Computed values

At the HSE06 hybrid DFT level, Al2AgCuSTe3 (P1, No. 1) shows a formation energy of -0.58 eV atom⁻¹.